Calculated properties

fcc Pt(110) on orthorhombic Bi$_2$SiO$_5$(110)
functional: r2SCAN+rVV10 with HSE06 band edges
remark: this method failed a lab check: a barrier's change between two metals on one substrate
n-type Schottky barrier height: 1.74 eV
p-type Schottky barrier height: 2.00 eV

Immm Ti3B4(001) on R-3m RbLaO2(0001)
functional: r2SCAN+rVV10 with HSE06 band edges
remark: this method failed a lab check: a barrier's change between two metals on one substrate
n-type Schottky barrier height: 4.07 eV
p-type Schottky barrier height: 0.677 eV